Calculated properties

crystal  space group  case  theory  calculated band gap [eV]
HfZrVS6  P312  two-dimensional structure, 1-layer  r²SCAN+D3(BJ)  0.00
Sn2Pt2SSe7  Cm  -  TASK  0.94
ordered Nb2Se0.75S0.25  I4mm  -  HSE06+D3(BJ)  0.00
Sc3Ta2NbC6  C2/m  (010) surface, 4.8 Å film  DFT-HSE06  0.00
MgPb3S3Se  Cm  -  DFT-HSE06  1.21
Cs2CrF6  -  (110) film, about 13 Å thick, with H for the outermost F  DFT-HSE06  0.83
MgPbSnSe3  P3m1  (11-20) facet, thickness t = 4.1 Å  DFT-HSE06  2.57
Ga4BAs3Sb2  R3m  (11-20) surface, 8.0 Å film  HISS  1.33